one-shot HSE06 on r2SCAN+rVV10 orbitals and geometries run on antipolar Pbca Hf0.5Zr0.5O2 (211) slab in vacuum (2 cation layers), indexed on a 10.0 × 5.2 × 5.1 Å cell, Hf and Zr in alternate planes, bare (remark: not checked against measurements; it may have no barrier to the lower form; only metastable; the k-mesh can miss a band edge) finished: EA (bulk band edge, higher-vacuum-level surface) = 2.45 eV, E_vac − E_CBM(bulk) at the face with the lower vacuum level = 2.41 eV
one-shot HSE06 on r2SCAN+rVV10 orbitals and geometries run on a free-standing (011) film of 6 cation layers cut from polar orthorhombic (Pca21) ZrO2, polar axis c, 1×2 cell, with 1 × (O²⁻ added on the positive face and O²⁻ taken off on the negative face) per 76 Å² cell (remark: not checked against measurements; the k-mesh can miss a band edge) finished: electron affinity (EA) based on the bulk conduction band edge, on the face with positive polarisation charge = 1.52 eV, EA (bulk band edge, negative polar face) = 1.22 eV
HSE06 on r2SCAN+rVV10 geometries run on free-standing (100) slab of tetragonal (P42/nmc) HfO2 with 8 cation layers, indexed on a 3.6 × 3.6 × 5.2 Å cell, with 1 HF taken up on each face per 37 Å² cell (remark: not checked against measurements; it may have no barrier to the lower form; sensitive to the arrangement of H; only metastable; the k-mesh can miss a band edge) finished: Eea relative to the bulk conduction-band edge (mean of both sides) = 2.12 eV
one-shot HSE06 on r2SCAN+rVV10 orbitals and geometries run on (001)-cut slab of alpha-PbO2-type TiO2 (Pbcn) with 6 cationic layers and vacuum on both sides, indexed on a 4.5 × 5.5 × 4.9 Å cell, bare (remark: not checked against measurements; one-shot gaps come out too wide in this compound; the k-mesh can miss a band edge) finished: Eea relative to the bulk conduction-band edge (mean of both sides) = 3.51 eV